DFT results

At the GGA-PBEsol level, a Pb-for-Pt substitution in PtCoWTi (space group Pmmm) (1-in-8 replacement) shows an energy of substitution of 2.73 eV. At the DFT-LDA level, a Sn-for-Si substitution (site 2 of 4) in RuSi4P4 (space group P1) (1-in-16 replacement) (remark: doubtful: it includes the strain energy of another functional's geometry) shows an energy of substitution of 0.88 eV. According to rMS-RPBEl, Te substituting for Cl in Na3InCl6 (space group R-3) (1 in 18) (remark: doubtful: it includes the strain energy of another functional's geometry) has an energy of substitution of 2.80 eV. At the MACE-MPA-0 (machine-learned potential) level, an Y-for-La substitution (3-fold site) in SnPt2La5 (space group Fmmm) (1-in-20 replacement) shows an energy of substitution of 0.00 eV. At the PET-MAD-S 1.6 (machine-learned potential) level, a Ta-for-Zr substitution in CrV3Zr2 (space group R-3m) (1-in-8 replacement) shows an energy of substitution of -0.37 eV. According to r²SCAN, a S-for-Cl substitution in CsClF2 (space group R-3m) (1-in-8 replacement) has an energy of substitution of 1.01 eV. According to GGA-PBEsol, a Ge-for-Sn substitution in Sn2YCa (space group P4/mmm) (1-in-16 replacement) has an energy of substitution of 0.26 eV. According to r²SCAN, a Mo-for-Fe substitution in FeV3Nb2 (space group R-3m) (1-in-4 replacement) has an energy of substitution of -0.33 eV.